With r²SCAN with HSE06 band edges, we obtain for the amorphous ZrO2/AlSi interface (remark: a learned potential made the glass; doubtful) a φ_Bp of 4.24 eV.

With r²SCAN+rVV10, we obtain for the bcc Na(100)/cubic YH2(111) interface, lattice match 4 a W_sep of 0.440 J/m^2, a minimum distance across the interface d_min of 2.37 Å and a work function of the film minus that of the substrate of -0.205 eV.

With r²SCAN+rVV10 with HSE06 band edges, we obtain for Fm-3m Rb2Se(111) on Fd-3m Si(111), fit 2 a valence-band offset (film minus the substrate) of -0.888 eV and a conduction-band offset (film minus the substrate) of 0.627 eV.

With r²SCAN+rVV10, we obtain for the TaN(10-10) [P-62m]/tetragonal TaO2(100) interface a W_sep of 5.21 J/m^2, a minimum distance across the interface d_min of 2.12 Å and a work function of the film minus that of the substrate of 0.431 eV.

With r²SCAN+rVV10, we obtain for the CaCu5-type ThIr5(10-10)/fcc Cu(100) interface, lattice match 3 a W_sep of 3.31 J/m^2, a minimum distance across the interface d_min of 2.50 Å and a work function of the film minus that of the substrate of -0.868 eV.

With r²SCAN+rVV10, we obtain for Fd-3m LaRh2(111) on R-3m PtCoO2(0001) a W_sep of 4.09 J/m^2, a minimum distance across the interface d_min of 2.00 Å and a work function of the film minus that of the substrate of -4.93 eV.

With r²SCAN+rVV10, we obtain for the tetragonal V3B2(100)/tetragonal CuBSe2(110) interface (remark: this method failed a lab check: work of separation) a W_sep of 3.48 J/m^2.

Calculations on a monoclinic MoO2(010)/trigonal ZrS2(0001) Schottky contact with r²SCAN+rVV10 with HSE06 band edges (remark: this method failed a lab check: a barrier's change between two metals on one substrate) yield a φ_Bn of 0.249 eV and a φ_Bp of 1.42 eV.

Calculations on the tetragonal SrCu2O2(100)/4H SiC(11-20) interface with r²SCAN+rVV10 yield a W_sep of 2.63 J/m^2, a minimum distance across the interface d_min of 1.69 Å and an interface dipole Δ of -2.71 eV.

With r²SCAN+rVV10, we obtain for the fcc Ni(111)/hexagonal Mg(0001) interface a W_sep of 2.91 J/m^2, a minimum distance across the interface d_min of 2.43 Å and a work function of the film minus that of the substrate of 1.25 eV.

With r²SCAN+rVV10, we obtain for P63/mmc Pt2B(0001) on Aea2 Si2CN4(100) a minimum distance across the interface d_min of 2.08 Å and an interface dipole Δ of -0.274 eV.

With r²SCAN+rVV10 with HSE06 band edges, we obtain for a rock-salt HoAs(100)/trigonal Te(10-10) Schottky contact, lattice match 2 (remark: this method failed a lab check: a barrier's change between two metals on one substrate; 4f levels left out) a φ_Bn of 0.208 eV and a φ_Bp of 0.203 eV.

With r2SCAN, we obtain for La3ThAs4 (Cmmm) an elastic shear modulus of 47 GPa and a modulus of elasticity in tension of 118 GPa.

Calculations on the L12 CuAu3(110)/monoclinic LaTaO4(100) interface with r²SCAN+rVV10 yield a minimum distance across the interface d_min of 1.98 Å and an interface dipole Δ of 1.35 eV.

Calculations on R-3c PrAlO3(10-11) on R-3c Al2O3(01-12), fit 2 with r²SCAN+rVV10 yield a W_sep of 1.85 J/m^2, a minimum distance across the interface d_min of 1.83 Å and an interface dipole Δ of -2.07 eV.

With r²SCAN+rVV10 with HSE06 band edges, we obtain for a hexagonal CrSb(0001)/orthorhombic Ag2BaSnSe4(010) Schottky contact (remark: this method failed a lab check: a barrier's change between two metals on one substrate) a φ_Bn of 0.172 eV and a φ_Bp of 0.701 eV.

With r²SCAN+rVV10, we obtain for the cubic AgSbF6(110)/tetragonal InGaP2(112) [zincblende (110)] interface a W_sep of 0.524 J/m^2, a minimum distance across the interface d_min of 2.16 Å and an interface dipole Δ of 1.31 eV.

With r²SCAN+rVV10 with HSE06 band edges, we obtain for a monoclinic Ni3Sn4(001)/cubic GeTe(100) Schottky contact (remark: this method failed a lab check: a barrier's change between two metals on one substrate) a φ_Bn of 0.291 eV and a φ_Bp of -0.00985 eV.

With a dielectric-dependent hybrid with spin–orbit coupling, we obtain for the β-Ga2O3/β-Ga1.75Al0.25O3 interface, coherently strained to (001)-oriented β-AlIn0.25Ga0.75O3 (remark: this method failed a lab check: barrier for holes) a valence-band offset (first layer minus the second layer) of 0.0138 eV.

With r²SCAN+rVV10 with HSE06 band edges, we obtain for tetragonal SrHCl(001)/hexagonal Na3P(0001) a valence-band offset (film minus the substrate) of -3.36 eV and a conduction-band offset (film minus the substrate) of 0.520 eV.

With r²SCAN+rVV10, we obtain for the oP10-CrB4(101)/cubic ZrIr3(100) interface a W_sep of 5.28 J/m^2, a minimum distance across the interface d_min of 2.18 Å and a work function of the film minus that of the substrate of 0.563 eV.

Calculations on the trigonal Ti3O(0001)/fcc Cu(111) interface, lattice match 2 with r²SCAN+rVV10 yield a W_sep of 4.04 J/m^2, a minimum distance across the interface d_min of 2.42 Å and a work function of the film minus that of the substrate of -0.403 eV.

Calculations on the hexagonal V2AlC(0001)/cubic ZnS(110) interface, lattice match 3 with r²SCAN+rVV10 (remark: this method failed a lab check: work of separation) yield a W_sep of 2.62 J/m^2.

With r²SCAN+rVV10, we obtain for Fe(110) in contact with TaN(110) (rock salt type) an interfacial spacing d of 1.85 Å.